Simulation summary

PET-OMat-S (machine-learned potential) run on RhCu3Al6 (#156) finished: VRH shear modulus G = 60.81 GPa, isotropic Young's modulus in the Voigt–Reuss–Hill (VRH) scheme = 154.3 GPa, elastic constant C11 = 187.6 GPa, elastic constant C12 = 81.20 GPa, elastic constant C13 = 52.69 GPa, elastic constant C33 = 252.9 GPa
PET-OMat-S (machine-learned potential) run on LaIrGa5 (#123) finished: VRH shear modulus G = 51.98 GPa, isotropic Young's modulus in the Voigt–Reuss–Hill (VRH) scheme = 128.1 GPa, elastic constant C11 = 161.1 GPa, elastic constant C12 = 23.78 GPa, elastic constant C13 = 50.70 GPa, elastic constant C33 = 146.0 GPa
rVV10 run on Y2OS2 (#129), cell parameters taken from Bi2OS2 finished: VRH shear modulus G = 18.14 GPa, isotropic Young's modulus in the Voigt–Reuss–Hill (VRH) scheme = 48.97 GPa, elastic constant C11 = 121.2 GPa, elastic constant C12 = 22.49 GPa, elastic constant C13 = 26.41 GPa
PET-OMat-S (machine-learned potential) run on RhGa2 (#225), cell parameters taken from RhSn2 finished: VRH shear modulus G = 22.37 GPa, isotropic Young's modulus in the Voigt–Reuss–Hill (VRH) scheme = 48.72 GPa, elastic constant C11 = 45.63 GPa, elastic constant C12 = 6.81 GPa, elastic constant C44 = 24.60 GPa, VRH Poisson's ratio = 0.089
MACE-MPA-0 (machine-learned potential) run on ZrTiMn2Co2 (#7) finished: VRH shear modulus G = 50.95 GPa, isotropic Young's modulus in the Voigt–Reuss–Hill (VRH) scheme = 134.9 GPa, highest Gamma-point phonon wavenumber of the calculated cell = 314.3 cm^-1, energy per atom referenced to the P-4m2 atomic arrangement = -13.15 meV/atom, VRH Poisson's ratio = 0.324, longitudinal sound velocity vl (polycrystalline) = 5.078 km/s
PET-OMAD-S (machine-learned potential) run on La4SbP2S (#10) finished: VRH shear modulus G = 28.14 GPa, isotropic Young's modulus in the Voigt–Reuss–Hill (VRH) scheme = 74.44 GPa, VRH Poisson's ratio = 0.323, longitudinal sound velocity vl (polycrystalline) = 4.349 km/s, transverse elastic wave velocity in the polycrystal = 2.225 km/s, Debye temperature from elastic constants = 243.9 K
MACE-MPA-0 (machine-learned potential) run on FeCo4Si (#12) finished: VRH shear modulus G = 78.38 GPa, isotropic Young's modulus in the Voigt–Reuss–Hill (VRH) scheme = 208.6 GPa, VRH Poisson's ratio = 0.331, longitudinal sound velocity vl (polycrystalline) = 6.201 km/s, transverse elastic wave velocity in the polycrystal = 3.120 km/s, Debye temperature from elastic constants = 468.5 K
MACE-MPA-0 (machine-learned potential) run on Sr4As2ClBr (P1) finished: VRH shear modulus G = 15.98 GPa, isotropic Young's modulus in the Voigt–Reuss–Hill (VRH) scheme = 40.37 GPa, highest Gamma-point phonon wavenumber of the calculated cell = 181.2 cm^-1, energy per atom referenced to the P2/m atomic arrangement = -0.175 meV/atom, VRH Poisson's ratio = 0.263, longitudinal sound velocity vl (polycrystalline) = 3.586 km/s
DFT-r2SCAN run on MgZn3S2Se2 (Pmm2) finished: VRH shear modulus G = 27.95 GPa, isotropic Young's modulus in the Voigt–Reuss–Hill (VRH) scheme = 73.57 GPa, VRH Poisson's ratio = 0.316, longitudinal sound velocity vl (polycrystalline) = 4.979 km/s, transverse elastic wave velocity in the polycrystal = 2.582 km/s
PET-OMat-S (machine-learned potential) run on NbTi2Si3C6 (P3m1) finished: VRH shear modulus G = 72.53 GPa, isotropic Young's modulus in the Voigt–Reuss–Hill (VRH) scheme = 191.4 GPa, elastic constant C11 = 313.1 GPa, elastic constant C12 = 104.2 GPa, elastic constant C13 = 105.7 GPa, elastic constant C33 = 336.0 GPa
rigid-ion Morse (force field) run on MgGeO3 (#146), ordered R3 structure with 88% unlike-atom pairs finished: VRH shear modulus G = 106.8 GPa, isotropic Young's modulus in the Voigt–Reuss–Hill (VRH) scheme = 275.1 GPa, highest Gamma-point phonon wavenumber of the calculated cell = 881.5 cm^-1, energy relative to the R-3 ordering with 25% unlike pairs = 23.91 meV/atom, VRH Poisson's ratio = 0.288, longitudinal sound velocity vl (polycrystalline) = 8.496 km/s; vs lab value: MgGeO3 (ilmenite structure, R-3): longitudinal speed of sound 7.97 km/s (polycrystal)
DFT-PBEsol run on KBaAs (#216), cell parameters taken from KBaSb finished: VRH shear modulus G = 8.13 GPa, isotropic Young's modulus in the Voigt–Reuss–Hill (VRH) scheme = 19.75 GPa, elastic constant C11 = 32.14 GPa, elastic constant C12 = 1.20 GPa, elastic constant C44 = 5.13 GPa
DFT-r2SCAN run on CdHg3STe3 (#38) finished: VRH shear modulus G = 12.56 GPa, isotropic Young's modulus in the Voigt–Reuss–Hill (VRH) scheme = 34.31 GPa, VRH Poisson's ratio = 0.366, longitudinal sound velocity vl (polycrystalline) = 2.894 km/s, transverse elastic wave velocity in the polycrystal = 1.331 km/s, Debye temperature from elastic constants = 139.1 K
DFT-r2SCAN run on K2In2IBr5 (#1) finished: VRH shear modulus G = 4.91 GPa, isotropic Young's modulus in the Voigt–Reuss–Hill (VRH) scheme = 13.28 GPa, VRH Poisson's ratio = 0.352, longitudinal sound velocity vl (polycrystalline) = 2.424 km/s, transverse elastic wave velocity in the polycrystal = 1.157 km/s
SevenNet-l3i5 (machine-learned potential) run on Co2Ir2CuRu2 (#6) finished: VRH shear modulus G = 67.34 GPa, isotropic Young's modulus in the Voigt–Reuss–Hill (VRH) scheme = 184.0 GPa, VRH Poisson's ratio = 0.366, longitudinal sound velocity vl (polycrystalline) = 4.799 km/s, transverse elastic wave velocity in the polycrystal = 2.203 km/s, Debye temperature from elastic constants = 313.3 K
MACE-MPA-0 (machine-learned potential) run on Ti5In4Al (#123) finished: VRH shear modulus G = 55.67 GPa, isotropic Young's modulus in the Voigt–Reuss–Hill (VRH) scheme = 140.9 GPa, elastic constant C11 = 175.7 GPa, elastic constant C12 = 44.67 GPa, elastic constant C13 = 80.18 GPa, elastic constant C33 = 141.1 GPa